Calculated properties

SrMg3Zn2 in P6/mmm, hexagonal by DFT (r2SCAN) => mean Bader basin volume (Sr) 21.8 Å³, mean Bader basin volume (Mg) 11.8 Å³, mean Bader basin volume (Zn) 42.1 Å³
La6Sn2SbTe3 in C2/m, monoclinic by r2SCAN+rVV10 => mean Bader basin volume (La) 25.0 Å³, mean Bader basin volume (Sn) 44.9 Å³, mean Bader basin volume (Sb) 44.5 Å³, mean Bader basin volume (Te) 44.5 Å³
YMgNi10 in Pmmm by DFT (r2SCAN) => mean Bader basin volume (Y) 13.9 Å³, mean Bader basin volume (Mg) 6.0 Å³, mean Bader basin volume (Ni) 13.4 Å³
HgC4N2H4Cl2 in Imma, orthorhombic by r2SCAN+rVV10 => mean Bader basin volume (Hg) 19.2 Å³, mean Bader basin volume (C) 10.4 Å³, mean Bader basin volume (N) 12.1 Å³, mean Bader basin volume (H) 5.5 Å³, mean Bader basin volume (Cl) 29.9 Å³
Mg3InGa4 in Pmma, orthorhombic by DFT (r2SCAN) => mean Bader basin volume (Mg) 7.0 Å³, mean Bader basin volume (In) 24.9 Å³, mean Bader basin volume (Ga) 27.4 Å³
Eu3Pd4As4 in Pmmm, orthorhombic by DFT (r2SCAN) => mean Bader basin volume (Eu) 19.3 Å³, mean Bader basin volume (Pd) 20.7 Å³, mean Bader basin volume (As) 22.0 Å³
CsTl5Br6 in C2/m by r2SCAN+rVV10 => mean Bader basin volume (Cs) 38.6 Å³, mean Bader basin volume (Tl) 33.6 Å³, mean Bader basin volume (Br) 40.5 Å³
CuPtWO6 in Pc, monoclinic by r2SCAN+U => mean Bader basin volume (Cu) 8.8 Å³, mean Bader basin volume (Pt) 12.2 Å³, mean Bader basin volume (W) 8.7 Å³, mean Bader basin volume (O) 11.4 Å³